Formula	Space group	Case	Method	Remark	Surface energy σ [J m⁻²]
Ti2AlO5	Cmcm	(001) facet, 4.8 Å film	BLYP+U	doubtful: it includes the strain energy of another functional's geometry	1.25
TiTa2Se4	C2/m	(010) facet, 8.5 Å film	r2SCAN	-	1.04
TaRhCoZn	F-43m	(110) facet, 4.2 Å film	LDA	doubtful: it includes the strain energy of another functional's geometry	2.54
Sc4InSnC2	P-6m2	(11-20) surface, 6.6 Å film	vdW-DF3-opt2	doubtful: it includes the strain energy of another functional's geometry	1.57
Co2V2O7	C2/m	(110) facet, 9.8 Å film	HSEsol	doubtful: it includes the strain energy of another functional's geometry	0.49
NbReS2Te2	Imm2	(110) facet, 15.3 Å film	r2SCAN	doubtful: it includes the strain energy of another functional's geometry	0.43
Hf2Co2Au	P4/mbm	(100) surface, 10.4 Å film	r2SCAN	-	2.15
K2NaCdF6	I4/m	(100) facet, 6.0 Å film	PET-MAD-S 1.6 (machine-learned potential)	-	0.45